- Al$_{6}$P$_{2}$AsSb$_{3}$ (P3m1), +3% biaxial strain parallel to (11-20), zero out-of-plane strain: DFT-r2SCAN lowest Γ-point phonon frequency excluding acoustic modes (imaginary reported as negative) 38.79 cm-1
- Sc$_{3}$Sb$_{2}$S (P-3m1): DFT-PBEsol (remark: without LO-TO splitting) highest Γ-point phonon frequency 287 cm-1
- CaMoS$_{4}$ (I4$_{1}$/a): DFT-PBEsol V/N 23.1 Å³/atom
- LiCa4B3N6 (Im-3m): DFT-HSE06 lowest Γ-point phonon frequency excluding acoustic modes (imaginary reported as negative) 139.2 cm-1
- KZn2BO3Cl2 (R32), -0.75% biaxial strain in the (0001) plane: SevenNet-l3i5 (machine-learned potential) (remark: without LO-TO splitting) highest Γ-point phonon frequency 1223 cm-1
- AgHfVO$_{5}$ (C2/c): DFT-HSE06 theoretical bandgap energy 3.56 eV
- BaAl$_{2}$PbO$_{6}$ (R-3): DFT-HSE06 theoretical bandgap energy 4.16 eV
- MgCdSTe (R3m), ε$_{biax}$ = -1% in the (0001) plane: DFT-PBEsol V/N 28.0 Å³/atom